Simulation summary

crystal; symmetry; case; method; remark; result
YIn₂Ga₉N₁₂; P1; (010) plane strained biaxially by -3%; GGA-PBE; -; "longest In bond length in the first coordination shell 2.173 Å; strain along the (010) plane normal 2.346 %"
Cd₂InAl₃O₈; Cm; (001) plane strained biaxially by +4.5%; GGA-PBEsol; -; "longest In bond length in the first coordination shell 2.266 Å; strain along the (001) plane normal -4.613 %"
Ba₅In₄S₇Te₄; Imm2; (001) plane strained biaxially by -1%; GGA-PBEsol; -; "longest In bond length in the first coordination shell 2.781 Å; strain along the (001) plane normal 0.861 %"
In₃AlN₄; Pm; uniaxially strained by +2% along [100]; r²SCAN; -; "longest In bond length in the first coordination shell 2.227 Å; avg. transverse strain ε_T -0.494 %"
In₅Ga₃O₁₂; P1; (001) plane strained biaxially by +1%; GGA-PBE; -; "longest In bond length in the first coordination shell 2.393 Å; strain along the (001) plane normal -1.084 %"
Sc₃InAl₂N₆; Cm; (001) plane strained biaxially by +0.75%; GGA-PBEsol; -; "longest In bond length in the first coordination shell 2.312 Å; strain along the (001) plane normal -0.315 %"
Ag₃CuIn₄; Pmm2; (001) plane strained biaxially by +0.75%; r²SCAN; -; "longest In bond length in the first coordination shell 3.362 Å; strain along the (001) plane normal -1.421 %"
In₂AlGaMg₂O₈; Pm; uniaxially strained by +3% along [001]; GGA-PBE; -; "longest In bond length in the first coordination shell 2.257 Å; avg. transverse strain ε_T -0.862 %"
InGaP2; Cm; +1% biaxial strain in the (001) plane; GGA-PBEsol; -; "longest In bond length in the first coordination shell 2.571 Å; strain along the (001) plane normal -0.814 %"
Rh2O3(II)-type indium sesquioxide; -; (001) plane strained biaxially by +1.5%; r²SCAN; -; "longest In bond length in the first coordination shell 2.335 Å; strain along the (001) plane normal -1.306 %"
AgInSn₂; P6̄m2; -; r²SCAN; doubtful; longest In bond length in the first coordination shell 3.226 Å
In8SeS4Te3; Cmm2; +0.75% uniaxial strain along [001]; GGA-PBEsol; -; "longest In bond length in the first coordination shell 4.257 Å; avg. transverse strain ε_T -0.123 %"
AgInCl₄; C2/m; (100) plane strained biaxially by +1.5%; PBE+D3(BJ); -; "longest In bond length in the first coordination shell 2.615 Å; strain along the (100) plane normal -1.165 %"
InGaAsSb; Pmm2; (010) plane strained biaxially by +1.5%; r²SCAN; -; "longest In bond length in the first coordination shell 2.812 Å; strain along the (010) plane normal -0.832 %"
InGa₃Al₂N₆; Cm; (001) plane strained biaxially by +0.75%; GGA-PBE; -; "longest In bond length in the first coordination shell 2.182 Å; strain along the (001) plane normal -0.376 %"
ScCu₂InO₄; C2/m; (010) plane strained biaxially by -4.5%; GGA-PBEsol; -; "longest In bond length in the first coordination shell 2.153 Å; strain along the (010) plane normal 4.938 %"